Simulation summary

| Compound | Case | Functional | Remark | log10 of the W(110)/SiOCH uptake rate ratio at 150 °C | log10 of the W(110)/SiOCH uptake rate ratio at 250 °C | log10 of the W(110)/SiOCH uptake rate ratio at 350 °C |
|---|---|---|---|---|---|---|
| W(110) (bare) versus SiOCH, represented by methylated amorphous SiO<sub>2</sub> with 2.8 Si–CH<sub>3</sub> and 1.4 OH per nm² | initial uptake of bis(ethylcyclopentadienyl)ruthenium after the inhibitor (dimethylamino)trimethylsilane (100 Pa; a full layer wherever it stays), under 10 Pa of precursor | transition-state theory on optB88-vdW//r2SCAN+rVV10 (no better than guessing on published processes) | r2SCAN+rVV10 missed its lab check on sticking probabilities; first steps on ideal surfaces, not a film's selectivity; one patch of a glass that a learned potential made; the slab may have a lower form; this approach missed its lab check on selectivity; uptake on W(110) may be too high | 11.7 | 8.3 | 6.1 |